{"formula": "AgAl₅Te₂Se₆", "sg": "P2, #3", "xc": "derived from HSE06, and from the study of doping limits (r2SCAN+rVV10, against HSE06's band edges)", "energy difference between the n-type and p-type doping limits [eV]": 0.59}
{"formula": "Li₃Ga₃SiTe₄Se₄", "sg": "P2, #3", "xc": "derived from HSE06, and from the study of doping limits (r2SCAN+rVV10, against HSE06's band edges)", "energy difference between the n-type and p-type doping limits [eV]": 0.72}
{"formula": "Ti3Sn2O8", "sg": "R32", "xc": "derived from HSE06, and from the study of doping limits (r2SCAN+rVV10, against HSE06's band edges)", "energy difference between the n-type and p-type doping limits [eV]": 0.99}
{"formula": "Li2MgAl4Te8", "sg": "C2", "xc": "derived from HSE06, and from the study of doping limits (r2SCAN+rVV10, against HSE06's band edges)", "energy difference between the n-type and p-type doping limits [eV]": 0.77}
{"formula": "lithium zinc aluminum telluride (LiZn₆Al₁₇Te₃₂)", "sg": "P2, #3", "xc": "derived from HSE06, and from the study of doping limits (r2SCAN, against HSE06's band edges)", "energy difference between the n-type and p-type doping limits [eV]": 0.66}
{"formula": "ZnIn₁₀Al₈SiP₂₀", "sg": "P1, #1", "xc": "derived from HSE06, and from the study of doping limits (r2SCAN+rVV10, against HSE06's band edges)", "energy difference between the n-type and p-type doping limits [eV]": 0.49}
{"formula": "AlSi₂₃C₂₃N", "sg": "Cm, #8", "xc": "derived from HSE06, and from the study of doping limits (r2SCAN, against HSE06's band edges)", "energy difference between the n-type and p-type doping limits [eV]": 1.26}
{"formula": "LiAgZnSiO₄", "sg": "Pc, #7", "xc": "derived from HSE06, and from the study of doping limits (r2SCAN, against HSE06's band edges)", "energy difference between the n-type and p-type doping limits [eV]": 1.03}
{"formula": "Ca₄PrTb₃Al₄Te₁₆", "sg": "P1, #1", "xc": "derived from HSE06, and from the study of doping limits (r2SCAN+rVV10, against HSE06's band edges)", "energy difference between the n-type and p-type doping limits [eV]": 0.02}
{"formula": "CdI2-type germanium diiodide", "xc": "derived from HSE06, and from the study of doping limits (r2SCAN+rVV10, against HSE06's band edges)", "energy difference between the n-type and p-type doping limits [eV]": 0.86}
{"formula": "silver magnesium scandium sulfide (AgMg₆ScS₈)", "sg": "Fm3̄m, #225", "xc": "derived from HSE06, and from the study of doping limits (r2SCAN, against HSE06's band edges)", "energy difference between the n-type and p-type doping limits [eV]": 0.13}
{"formula": "lithium magnesium nitride (Li₄MgN₂)", "sg": "P6₃mc, #186", "xc": "derived from HSE06, and from the study of doping limits (r2SCAN, against HSE06's band edges)", "energy difference between the n-type and p-type doping limits [eV]": 0.86}
{"formula": "ordered Hg₀.₇₅Zn₀.₂₅Se", "sg": "I4̄2m, #121", "xc": "derived from HSE06, and from the study of doping limits (r2SCAN+rVV10, against HSE06's band edges)", "energy difference between the n-type and p-type doping limits [eV]": 1.25}
{"formula": "ZnAlAsSe", "sg": "R3m, #160", "xc": "derived from HSE06, and from the study of doping limits (r2SCAN+rVV10, against HSE06's band edges)", "energy difference between the n-type and p-type doping limits [eV]": 1.54}
{"formula": "Al8Sb2Te9", "sg": "P21", "xc": "derived from HSE06, and from the study of doping limits (r2SCAN+rVV10, against HSE06's band edges)", "energy difference between the n-type and p-type doping limits [eV]": 0.63}
{"formula": "titanium gallium oxide (Ti₆Ga₂O)", "sg": "Fm3̄m, #225", "xc": "derived from HSE06, and from the study of doping limits (r2SCAN, against HSE06's band edges)", "energy difference between the n-type and p-type doping limits [eV]": 0.96}
{"formula": "CuAl5S8", "sg": "F-43m", "xc": "derived from HSE06, and from the study of doping limits (r2SCAN+rVV10, against HSE06's band edges)", "energy difference between the n-type and p-type doping limits [eV]": 1.69}
{"formula": "Zn3Sn2O7", "sg": "Cmc21", "xc": "derived from HSE06, and from the study of doping limits (r2SCAN, against HSE06's band edges)", "energy difference between the n-type and p-type doping limits [eV]": 1.90}
{"formula": "Cu₃Al₁₅TeS₂₃", "sg": "P1, #1", "xc": "derived from HSE06, and from the study of doping limits (r2SCAN+rVV10, against HSE06's band edges)", "energy difference between the n-type and p-type doping limits [eV]": 1.21}
{"formula": "rhodium tantalum oxide (RhTaO₄)", "sg": "P2, #3", "xc": "derived from HSE06, and from the study of doping limits (r2SCAN, against HSE06's band edges)", "energy difference between the n-type and p-type doping limits [eV]": 0.38}
{"formula": "zinc tantalum nitride (Zn₂TaN₃)", "sg": "Cmc2₁, #36", "xc": "derived from HSE06, and from the study of doping limits (r2SCAN, against HSE06's band edges)", "energy difference between the n-type and p-type doping limits [eV]": 1.95}
{"formula": "sodium magnesium gallium telluride (NaMg₂GaTe₄)", "sg": "Pc, #7", "xc": "derived from HSE06, and from the study of doping limits (r2SCAN+rVV10, against HSE06's band edges)", "energy difference between the n-type and p-type doping limits [eV]": 0.56}
{"formula": "bixbyite-type Zr₂ON₂", "sg": "Ibca, #73", "xc": "derived from HSE06, and from the study of doping limits (r2SCAN, against HSE06's band edges)", "energy difference between the n-type and p-type doping limits [eV]": 0.07}
{"formula": "AgMg2GaSe4", "sg": "Pmn21", "xc": "derived from HSE06, and from the study of doping limits (r2SCAN+rVV10, against HSE06's band edges)", "energy difference between the n-type and p-type doping limits [eV]": 1.21}
{"formula": "Li2SiTeSe2", "sg": "Cmc21", "xc": "derived from HSE06, and from the study of doping limits (r2SCAN+rVV10, against HSE06's band edges)", "energy difference between the n-type and p-type doping limits [eV]": 1.52}
{"formula": "MgGa2Te2Se2", "sg": "C2", "xc": "derived from HSE06, and from the study of doping limits (r2SCAN+rVV10, against HSE06's band edges)", "energy difference between the n-type and p-type doping limits [eV]": 0.74}
{"formula": "CuGa3TeS4", "sg": "P1", "xc": "derived from HSE06, and from the study of doping limits (r2SCAN, against HSE06's band edges)", "energy difference between the n-type and p-type doping limits [eV]": 0.98}
{"formula": "10H-silicon carbide", "sg": "P3m1, #156", "xc": "derived from HSE06, and from the study of doping limits (r2SCAN, against HSE06's band edges)", "energy difference between the n-type and p-type doping limits [eV]": 5.11}
{"formula": "Ho3CuSiSe7", "sg": "P63", "xc": "derived from HSE06, and from the study of doping limits (r2SCAN, against HSE06's band edges)", "energy difference between the n-type and p-type doping limits [eV]": 1.26}
{"formula": "ordered K₀.₈₇₅Li₀.₁₂₅Si", "sg": "Pa3̄, #205", "xc": "derived from HSE06, and from the study of doping limits (r2SCAN+rVV10, against HSE06's band edges)", "energy difference between the n-type and p-type doping limits [eV]": 2.06}
{"formula": "AlSiTe", "sg": "R-3m", "xc": "derived from HSE06, and from the study of doping limits (r2SCAN+rVV10, against HSE06's band edges)", "energy difference between the n-type and p-type doping limits [eV]": 1.75}
{"formula": "SnSb3S3Br5", "sg": "P1", "xc": "derived from HSE06, and from the study of doping limits (r2SCAN+rVV10, against HSE06's band edges)", "energy difference between the n-type and p-type doping limits [eV]": -0.04}